Simulation summary

rev-vdW-DF2 gives MoTaSe4 (P-6m2, No. 187) a density of states within about 0.2 eV of the Fermi level of 0.446 states/eV per atom.

MS2 gives VPt2Se4Te2 (P-3m1, No. 164) (2 GPa) a density of states within about 0.2 eV of the Fermi level of 0.326 states/eV per atom, a spin polarisation near the Fermi level of 47.21 % and a largest spin moment on one atom of 1.759 μB.

GGA-PBEsol predicts that ordered Si0.5Ge0.5 (P6_3/mmc, No. 194) has a density of states within about 0.2 eV of the Fermi level of 0.368 states/eV per atom and a mean Fermi velocity of 11.28 10⁵ m/s.

r²SCAN gives a sheet of MoReTe4 a density of states within about 0.2 eV of the Fermi level of 0.338 states/eV per atom.

GGA-PBE gives Mg2AsTe2 (P6_3/mmc, No. 194) (1.5 GPa) a density of states within about 0.2 eV of the Fermi level of 0.640 states/eV per atom.

vdW-DF-cx gives MnFeNi (P3m1, No. 156) (under +3.6% shear between [0001] and [1-100]) a density of states within about 0.2 eV of the Fermi level of 1.316 states/eV per atom and a mean Fermi velocity of 2.738 10⁵ m/s.

GGA-PBE predicts that Cu2NiSn (Amm2, No. 38) ((001)-plane biaxial strain: +2%) has a density of states within about 0.2 eV of the Fermi level of 0.430 states/eV per atom.

GGA-PBE gives CuGaSe2 (P4/mmm, No. 123) a density of states within about 0.2 eV of the Fermi level of 0.399 states/eV per atom and a mean Fermi velocity of 7.558 10⁵ m/s.

GGA-PBE predicts that ordered Sn0.875Ge0.125 (P-43m, No. 215) has a density of states within about 0.2 eV of the Fermi level of 0.092 states/eV per atom.

LAK gives Ni2CuSn (Ama2) a density of states within about 0.2 eV of the Fermi level of 0.548 states/eV per atom.

WC predicts that ZrNb2N3 (P-3m1) has a density of states within about 0.2 eV of the Fermi level of 0.440 states/eV per atom.

r²SCAN predicts that InBPAs (Pmm2, No. 25) (remark: doubtful) has a density of states within about 0.2 eV of the Fermi level of 0.021 states/eV per atom.

GGA-PBEsol gives C15 MgZn2 (Fd-3m, No. 227) (relaxed from the R32 structure) a density of states within about 0.2 eV of the Fermi level of 0.227 states/eV per atom.

r2SCAN+rVV10 gives ZnSiN2 (P-6m2, No. 187) (cell parameters taken from ZnGeN2) a density of states within about 0.2 eV of the Fermi level of 0.386 states/eV per atom.

GGA-PBEsol predicts that NiSiAs (F-43m, No. 216) has a density of states within about 0.2 eV of the Fermi level of 0.587 states/eV per atom and a mean Fermi velocity of 5.758 10⁵ m/s.

r²SCAN gives TiWGe2Si2 (C2, No. 5) a density of states within about 0.2 eV of the Fermi level of 0.363 states/eV per atom.

LDA predicts that VPtNi (Pmmm) (+3% biaxial strain in the (001) plane) has a density of states within about 0.2 eV of the Fermi level of 0.901 states/eV per atom.

WC predicts that SrHfP2 (R-3m, No. 166) (1.5 GPa) has a density of states within about 0.2 eV of the Fermi level of 0.155 states/eV per atom and a mean Fermi velocity of 6.073 10⁵ m/s.

GGA-PBEsol predicts that B2 CoFe (Pm-3m) has a density of states within about 0.2 eV of the Fermi level of 0.723 states/eV per atom, a mean Fermi velocity of 3.862 10⁵ m/s, a spin polarisation near the Fermi level of -55.94 %, a largest spin moment on one atom of 2.739 μB, a Drude plasma energy (mean over directions) of 6.369 eV and a resistivity times mean free path, ρλ (mean over directions) of 7.373 10⁻¹⁶ Ω m². Experiment gives it an ordered moment of 3 μB (B2, for Fe, ordered alloy, approximate value, polarised neutron diffraction).

GGA-PBEsol predicts that CoNiGeS4 (Cm, No. 8) (cell parameters taken from CoNiSnS4) has a density of states within about 0.2 eV of the Fermi level of 0.469 states/eV per atom.

PBE+D3(BJ) predicts that AgAlO2 (P4/mmm, No. 123) (cell parameters taken from AgGaO2) (remark: doubtful) has a density of states within about 0.2 eV of the Fermi level of 0.181 states/eV per atom.

SCAN gives Ta2WMo2 (Fmmm, No. 69) (-1.6% uniaxial deformation along [001]) a density of states within about 0.2 eV of the Fermi level of 0.520 states/eV per atom.

r2SCAN+rVV10 predicts that orthorhombic RuB2 ((001)-plane biaxial strain: +2.4%, cell clamped out of plane) has a density of states within about 0.2 eV of the Fermi level of 0.194 states/eV per atom, an energy relative to the unstrained cell of 20.94 meV/atom and a mean in-plane stress, positive in tension of 15.01 GPa.

GGA-PBEsol predicts that ordered Sr0.5Ca0.5RuO3 (P4/mmm, No. 123) (4 GPa) (remark: doubtful) has a density of states within about 0.2 eV of the Fermi level of 0.504 states/eV per atom and a largest spin moment on one atom of 0.855 μB.